At the DFT (r2SCAN) level, O vacancy with added S near the amorphous SiO₂/amorphous InGaZnO₄ interface (6.4 angstroms inside the InGaZnO₄ (amorphous) from interface 1) (remark: one site in one model; not checked against measurements) shows an energy required to remove the S atom to a free neutral atom at fixed defect charge +1 of 3.34 eV and an energy required to remove the S atom to a free neutral atom at fixed defect charge 0 of 4.53 eV.